Computed values

Task: estimate the r2SCAN+rVV10 result for the reaction Si-O + H2S → Si-SH + H-O of one molecule with one Si-O bond in organosilicate glass (SiCOH) with two methyl groups to three Si (modelled as Si27C18O45H54) (at one 1.63 Å bond picked as typical, with the attacked Si bonded to 3 O and 1 C, and the leaving O to 2 Si at an angle of 148° to the bond, in the product) (remark: the glass is a bond-switching model).
Answer: Bader charge on Si at the site of attack 3.02 e, Bader effective charge of the departing O atom -1.49 e, Bader charge on the S atom of the molecule -0.69 e and net Bader charge on the transferring H 0.67 e

Task: estimate the r2SCAN+rVV10 result for the reaction Si-CH3 + NH3 → Si-NH2 + CH4 of one molecule with one Si-CH3 bond in a-SiCN:H with 39 at.% H (modeled as Si36N22C28H54) (single representative site, Si-C length 1.87 Å, attacked Si coordination 1 N + 3 C, leaving C coordination 3 H + 1 Si, angles at C of 105, 113 and 116 deg to the bond, intact molecule beside it) (remark: the glass is a bond-switching model).
Answer: Bader charge on Si at the site of attack 2.91 e, Bader effective charge of the departing C atom -0.64 e, Bader charge on the N atom of the molecule -1.48 e and net Bader charge on the transferring H 0.44 e

Q: What does r2SCAN+rVV10 give for the reaction Si-C + HF → Si-F + H-C of one molecule with one Si-C bond in amorphous SiOCN with 11% H (modelled as Si40O40N18C10H14) (at one 1.98 Å bond picked for a low transition state, with the attacked Si bonded to 2 O, 1 N and 1 C, and the leaving C to 2 H and 2 Si at angles of 97°, 109° and 140° to the bond, in the product) (remark: the glass is a bond-switching model)?
A: The Bader charge on Si at the site of attack is 3.24 e, the Bader effective charge of the departing C atom is -0.78 e, the Bader charge on the F atom of the molecule is -0.85 e and the net Bader charge on the transferring H is 0.06 e.

Task: estimate the r2SCAN+rVV10 result for the reaction Si-H + HF → Si-F + H2 of one molecule with one Si-H bond in hydrogenated amorphous silicon nitride (SiN:H) with 20% H (modelled as Si44N62H26) (at one 1.47 Å bond picked as typical, with the attacked Si bonded to H at 1.47, N at 1.74, N at 1.75 and N at 1.77 Å, and the leaving H to 1 Si, with the molecule beside it, before it reacts) (remark: the glass is a bond-switching model).
Answer: Bader charge on Si at the site of attack 2.98 e, Bader effective charge of the departing H atom -0.65 e, Bader charge on the F atom of the molecule -0.81 e and net Bader charge on the transferring H 0.72 e

Task: estimate the r2SCAN+rVV10 result for the reaction Si-C + H2O → Si-OH + H-C of one molecule with one Si-C bond in a-SiCN:H with 21 at.% H (modeled as Si46N32C26H28) (one reaction site chosen for a low transition state (1.92 Å bond, attacked Si with 2 N and 2 C nearest neighbors, leaving C with 1 H and 3 Si at 84°, 111° and 113° to the bond), evaluated in the pre-reaction complex) (remark: the glass is a bond-switching model).
Answer: Bader charge on Si at the site of attack 3.00 e, Bader effective charge of the departing C atom -2.12 e, Bader charge on the O atom of the molecule -1.43 e and net Bader charge on the transferring H 0.62 e

Q: What does r2SCAN+rVV10 give for the reaction Si-O + H2O → Si-OH + H-O of one molecule with one Si-O bond in densified amorphous SiO2 network (at one 1.64 Å bond picked for a low product, with the attacked Si bonded to 4 O, and the leaving O to 2 Si at an angle of 123° to the bond, at the transition state) (remark: the glass is a bond-switching model)?
A: The Bader charge on Si at the site of attack is 3.25 e, the Bader effective charge of the departing O atom is -1.54 e, the Bader charge on the O atom of the molecule is -1.41 e and the net Bader charge on the transferring H is 0.67 e.

Task: estimate the r2SCAN+rVV10 result for the reaction Si-O + H2O → Si-OH + H-O of one molecule with one Si-O bond in a-Si4O5N2 (at the transition state for one 1.64 Å bond selected for low TS energy, attacked Si coordinated to 3 O and 1 N, leaving O to 2 Si at 94° to that bond) (remark: a learned potential made the glass).
Answer: Bader charge on Si at the site of attack 3.21 e, Bader effective charge of the departing O atom -1.54 e, Bader charge on the O atom of the molecule -1.37 e and net Bader charge on the transferring H 0.65 e

Q: What does r2SCAN+rVV10 give for the reaction Si-O + H2 → Si-H + H-O of one molecule with one Si-O bond in amorphous SiO2 with one OH group per six Si atoms (Si36O75H6 model) (in the final state of the reaction at Si in 4-fold O coordination, cleaving a typical 1.61 Å bond to O that linked 2 Si at an angle of 134°) (remark: the glass is a bond-switching model)?
A: The Bader charge on Si at the site of attack is 3.13 e, the Bader effective charge of the departing O atom is -1.48 e, the q_Bader(attacking H of the molecule) is -0.66 e and the net Bader charge on the transferring H is 0.66 e.

Q: What does r2SCAN+rVV10 give for the reaction Si-O + NH3 → Si-NH2 + H-O of one molecule with one Si-O bond in a-MgSiO3 (at one 1.61 Å bond picked as typical, with the attacked Si bonded to 4 O, and the leaving O to 1 Si and 3 Mg at angles of 82°, 99° and 113° to the bond, before the molecule comes) (remark: a learned potential made the glass)?
A: The Bader charge on Si at the site of attack is 3.22 e and the Bader effective charge of the departing O atom is -1.63 e.

Task: estimate the r2SCAN+rVV10 result for the reaction Si-O + H2 → Si-H + H-O of one molecule with one Si-O bond in organosilicate glass (SiCOH) with CH3/Si = 1/3 (Si30C10O55H30 model) (in the final state of the reaction at Si in 4-fold O coordination, cleaving a typical 1.61 Å bond to O that linked 2 Si at an angle of 132°) (remark: the glass is a bond-switching model).
Answer: Bader charge on Si at the site of attack 3.12 e, Bader effective charge of the departing O atom -1.48 e, q_Bader(attacking H of the molecule) -0.65 e and net Bader charge on the transferring H 0.66 e

Task: estimate the r2SCAN+rVV10 result for the reaction Si-C + H2O → Si-OH + H-C of one molecule with one Si-C bond in Si32C16O48H32 model of organosilicate glass (SiCOH) in which one bridge in four is CH2 (activated complex formed at one 1.86 Å bond taken as typical, where the attacked silicon bonds to 2 O and 2 C and the departing carbon to 2 H and 2 Si, making angles of 108°, 110° and 118° with the bond) (remark: the glass is a bond-switching model).
Answer: Bader charge on Si at the site of attack 3.05 e, Bader effective charge of the departing C atom -1.27 e, Bader charge on the O atom of the molecule -1.33 e and net Bader charge on the transferring H 0.40 e

Task: estimate the r2SCAN+rVV10 result for the reaction Si-C + HF → Si-F + H-C of one molecule with one Si-C bond in amorphous Si40C44H60 (SiC:H, [H] = 42 at.%) (at one 1.9 Å bond picked for a low transition state, with the attacked Si bonded to 4 C, and the leaving C to 4 Si at angles of 84°, 104° and 136° to the bond, in the product) (remark: the glass is a bond-switching model).
Answer: Bader charge on Si at the site of attack 2.89 e, Bader effective charge of the departing C atom -2.08 e, Bader charge on the F atom of the molecule -0.88 e and net Bader charge on the transferring H 0.02 e

Q: What does r2SCAN+rVV10 give for the reaction Si-N + NH3 → Si-NH2 + H-N of one molecule with one Si-N bond in SiN:H (Si-rich, amorphous, H content 13 at.%, model Si52N56H16) (at one 1.83 Å bond picked for a low product, with the attacked Si bonded to 3 N and 1 Si, and the leaving N to 3 Si at angles of 114° and 125° to the bond, at the transition state) (remark: the glass is a bond-switching model)?
A: The Bader charge on Si at the site of attack is 2.04 e, the Bader effective charge of the departing N atom is -2.16 e, the Bader charge on the N atom of the molecule is -1.58 e and the net Bader charge on the transferring H is 0.47 e.

Q: What does r2SCAN+rVV10 give for the reaction Si-O + NH3 → Si-NH2 + H-O of one molecule with one Si-O bond in amorphous Si28B6P4O75 (BPSG, 3 B : 2 P : 14 Si) (at one 1.66 Å bond picked for a low transition state, with the attacked Si bonded to 4 O, and the leaving O to 1 P and 1 Si at an angle of 123° to the bond, with the molecule beside it, before it reacts) (remark: the glass is a bond-switching model; other bonds change too)?
A: The Bader charge on Si at the site of attack is 3.24 e, the Bader effective charge of the departing O atom is -1.56 e, the Bader charge on the N atom of the molecule is -1.44 e and the net Bader charge on the transferring H is 0.48 e.